We ran DFT (r2SCAN) on Y3TiN4 (Cmmm) (on the lattice of Y3ZrN4) and found that its avg. NN distance r_NN is 2.345 Å and its mean distance between the titanium site and the 6 closest atoms is 2.302 Å.